First-principles data

formula  space group  functional  net magnetization [μ_B/atom]
PdP2  I-42d  r²SCAN  0.00